Computed values

crystal & symmetry & method & calculated band gap [eV] \\
\hline
As3 Be4 Rb1 & P4/mmm & GW (G₀W₀@HSE06) & 1.33 \\
Cs1 Cu1 S1 & P6₃/mmc & WC & 0.47 \\
TiWS2Se2 & Cm & SCAN+rVV10 & 0.00 \\
FeAgO4 & I-4 & PBEsol+DMFT & 0.00 \\